First-principles data

When the ZnCl + HCl abstraction channel of the gas-phase H + ZnCl2 reaction is calculated with transition-state theory with Eckart tunneling on CCSD(T)//ωB97X-D3(BJ) (remark: this method's rates of abstraction were about tenfold off measurements; its basis overbinds saddles with such heavy atoms, so the barrier is probably too low), the log10(k∞/cm³ molecule⁻¹ s⁻¹) at 100 °C is -14.6, the log10(k∞/cm³ molecule⁻¹ s⁻¹) at 200 °C is -13.5, the log10(k∞/cm³ molecule⁻¹ s⁻¹) at 300 °C is -12.8 and the log10(k∞/cm³ molecule⁻¹ s⁻¹) at 400 °C is -12.3.